aqueous oxidation of the Si-Si bond of Si(AsH2)(SiH3)(OH)-SiH3 (a cluster model of silicon with arsenic) by HO2⁻, extra explicit H2O: 3, etchant: 1 mol/L, reaction type: multistep oxidation
functional: ωB97M-V/SMD//B3LYP-D4
remark: this method missed its lab check
overall free-energy barrier ΔG‡ (25 °C, largest climb from the reactants or any earlier minimum): 30.9 kJ/mol
log₁₀(k_TST/s⁻¹) per bond (25 °C, [etchant] = 1 M): 7.4
dilute-limit log k at 25 °C (k = second-order Eyring rate constant per bond in M⁻¹ s⁻¹): 9.5

aqueous-phase scission of the indium–arsenic bond in In(OH)2(H2O)-AsH2 (a molecular model for InAs) by HF, 1 M etchant, 3 more waters treated explicitly, bond from the metal to the incoming group forms first
functional: r2SCAN-D4/SMD//B3LYP-D4
remark: this method missed its lab check; the metal has fewer neighbors than in many solids, so may react far more easily than its film; the metal may hold too few waters; ωB97M-V's barriers on metals are below measured ones
ΔG‡(25 °C, largest rise from reactants or any earlier minimum, incl. off-path): 87.4 kJ/mol
log₁₀(k_TST/s⁻¹) per bond (25 °C, [etchant] = 1 M): -2.5

the aqueous cleavage of the Si-C bond of Si(CH3)3-CH3 (a cluster model of a low-k organosilicate) by water, 3 further explicit waters, in pure water, dissociative path
functional: PBE0-D3(BJ)/SMD//B3LYP-D4
remark: this method missed its lab check
overall free-energy barrier ΔG‡ (25 °C, largest climb from the reactants or any earlier minimum): 213.5 kJ/mol
per-bond log10 TST rate (rate in s⁻¹) in water alone at T = 25 °C: -24.6

the aqueous cleavage of the Ge-Ge bond of GeH2(GeH3)-GeH3 (a cluster model of germanium) by NH3, 3 further explicit waters, etchant at 1 mol/L, an alternative to the lowest path found, direct path with no adduct
functional: ωB97M-V/SMD//B3LYP-D4
remark: this method missed its lab check; rough, as a constrained structure stands in for a saddle; ωB97M-V's barriers for Ge and SiGe are far above those from measured etch rates
overall free-energy barrier ΔG‡ (25 °C, largest climb from the reactants or any earlier minimum): 157.0 kJ/mol

Si-O bond scission in Si(OH)3-OAl(OH)2(H2O) (Al silicate cluster model) by aqueous F⁻, plus 3 explicit H2O, etchant conc. 1 M, proceeding associatively on a path other than the lowest found
functional: PBE0-D3(BJ)/SMD//B3LYP-D4
remark: this method missed its lab check; the metal has fewer neighbors than in many solids, so may react far more easily than its film; the metal may hold too few waters; forms with a further bridge, which can be much lower, were left out
overall free-energy barrier ΔG‡ (25 °C, largest climb from the reactants or any earlier minimum): 70.9 kJ/mol

water attack facilitated by H3PO4(aq) on the SiN_x model cluster Si(NH2)2(OH)-NHSiH3 with rupture of the Si–N bond, microsolvated by 3 extra waters, 1 mol/L etchant, associative route
functional: LC-ωPBE-D3(BJ)/SMD//B3LYP-D4
remark: this method missed its lab check; probably overstates the barrier, as another protonated group would leave first; ωB97M-V's Si-N barriers are far below those from measured etch rates
overall free-energy barrier ΔG‡ (25 °C, largest climb from the reactants or any earlier minimum): 48.0 kJ/mol
log₁₀(k_TST/s⁻¹) per bond (25 °C, [etchant] = 1 M): 4.4

HF2⁻-mediated Sn–O bond scission in the SnO2 model cluster Sn(OH)3-OSn(OH)3 in water, no further explicit waters, etchant at 1 mol/L, a path on which the metal first binds the new group
functional: ωB97M-V/C-PCM//B3LYP-D4
remark: this method missed its lab check; the metal has fewer neighbors than in many solids, so may react far more easily than its film; the metal may hold too few waters; with so few waters the separated reactants lie too high, so the etchant seems too reactive; ωB97M-V's barriers on metals are below measured ones; forms with a further bridge, which can be much lower, were left out
ΔG‡(25 °C, largest rise from reactants or any earlier minimum, incl. off-path): 117.7 kJ/mol
log₁₀(k_TST/s⁻¹) per bond (25 °C, [etchant] = 1 M): -7.8

aqueous cleavage of the Si-O bond of Si(CH=CH2)(OH)2-OSiH3 (a cluster model of a low-k film or a silane's monolayer) by water (helped by H3PO4), microsolvated by 3 extra waters, 1 mol/L etchant, associative route
functional: r2SCAN-D4/SMD//B3LYP-D4
remark: this method missed its lab check
overall free-energy barrier ΔG‡ (25 °C, largest climb from the reactants or any earlier minimum): 72.7 kJ/mol
log₁₀(k_TST/s⁻¹) per bond (25 °C, [etchant] = 1 M): 0.0

aqueous hydrolysis of the silicon–nitrogen bond by H2O in silicon nitride modeled as the Si(NH2)2(OH)-N(SiH3)2 cluster, in neat water with 3 additional explicit waters, associative route
functional: ωB97M-V/C-PCM//B3LYP-D4
remark: this method missed its lab check; probably overstates the barrier, as another protonated group would leave first; ωB97M-V's Si-N barriers are far below those from measured etch rates
ΔG‡(25 °C, largest rise from reactants or any earlier minimum, incl. off-path): 65.9 kJ/mol
per-bond log10 TST rate (rate in s⁻¹) in water alone at T = 25 °C: 1.3

silicon–hydrogen bond scission in SiF3-H on reaction with OH⁻ under aqueous conditions, microsolvated by 3 extra waters, 1 mol/L etchant, associative route
functional: PBE0-D3(BJ)/SMD//B3LYP-D4
remark: this method missed its lab check
overall free-energy barrier ΔG‡ (25 °C, largest climb from the reactants or any earlier minimum): 92.4 kJ/mol
log₁₀(k_TST/s⁻¹) per bond (25 °C, [etchant] = 1 M): -3.4

aqueous cleavage of the Si-O bond of SiF2-O in the ring SiF2O(SiH2O)4 (a cluster model of SiO2) by water (helped by H3PO4), microsolvated by 3 extra waters, 1 mol/L etchant, associative route
functional: ωB97M-V/SMD//B3LYP-D4
remark: this method missed its lab check
overall free-energy barrier ΔG‡ (25 °C, largest climb from the reactants or any earlier minimum): 60.2 kJ/mol
log₁₀(k_TST/s⁻¹) per bond (25 °C, [etchant] = 1 M): 2.2
dilute-limit log k at 25 °C (k = second-order Eyring rate constant per bond in M⁻¹ s⁻¹): 2.2

the aqueous cleavage of the Si-Si bond of Si(OH)2-Si on an edge of a ten-atom cage cut from silicon and capped with H, as on a (100) face (a cluster model of silicon) by HF2⁻, 3 further explicit waters, etchant at 1 mol/L, associative path
functional: r2SCAN-D4/SMD//B3LYP-D4
remark: this method missed its lab check
overall free-energy barrier ΔG‡ (25 °C, largest climb from the reactants or any earlier minimum): 40.8 kJ/mol
log₁₀(k_TST/s⁻¹) per bond (25 °C, [etchant] = 1 M): 5.6